[TM] ordered Mg0.5Hg0.5Se (space group No. 115): E_mix (ref. MgSe and HgSe, both F-43m) = 7.966 meV/atom
[HSE03] ordered Mg0.25Hg0.75Se (space group No. 215) (remark: doubtful: it includes the strain energy of another functional's geometry): E_mix (ref. MgSe and HgSe, both F-43m) = 9.872 meV/atom